First-principles data

At the r2SCAN+rVV10 level, the etch step (*Si)2SiF2 + F(g) → (*Si)SiF3 + *Si• (F• breaking the Si-Si back bond; once the site has reacted with 1 F2) on (2×1) Si(100) with F on every dimer atom, one each (1.18 nm² slab cell) (remark: its electronic state is in doubt) shows a bond distance of the new Si–F bond in the final state of 1.58 Å. At the r2SCAN+rVV10 level, the etch step (*N)2SiF2 + HF(g) → (*N)SiF3 + *NH (HF breaking the Si-N back bond; once the site has reacted with 1 HF; the site also has a dative bond to *NH) on amorphous Si3N4 functionalized with NH2 (4.3/nm²) and NH (4.3/nm²) (at the Si that starts bonded to F at 1.64, F at 1.68, N at 1.86, N at 1.96 and N at 1.97 Å, whose 1.86 Å bond breaks, 1.16 nm² cell) (remark: its edge-sharing tetrahedra may be unusually reactive; one patch of a glass that a learned potential made; one site of one small amorphous model; the surface is metastable, as it has a lower form) shows a bond length d_Si–F in the product for the bond formed in the reaction of 1.65 Å and a bond length d_N–H in the product for the bond formed in the reaction of 1.02 Å. At the r2SCAN+rVV10 level, the etch step (*O)2Si(OH)2 + HF(g) → (*O)2SiF(OH) + H2O(g) (HF replacing OH, with a neighbouring group of the surface as the proton's relay) on silanol-terminated alpha-quartz SiO2 (0001) surface, 9.7 OH nm⁻², all geminal (1.44 nm² slab cell) shows a bond distance of the new Si–F bond in the final state of 1.59 Å and a bond distance of the new O–H bond in the final state of 0.96 Å. According to r2SCAN+rVV10, the etch step (*Ge)(*Si)SiF2 + HF(g) → (*Si)SiF3 + *GeH (HF breaking the Si-Ge back bond; once the site has reacted with 1 F2) on Si0.5Ge0.5(100)-(2×1) with its dimer atoms each bearing one F (site where one silicon atom initially binds F, F, Si and Ge at 1.59, 1.59, 2.34 and 2.38 Å respectively, in-plane cell area 1.22 nm²) (remark: one random arrangement of the alloy) has a bond distance of the new Si–F bond in the final state of 1.59 Å and a bond distance of the new Ge–H bond in the final state of 1.53 Å.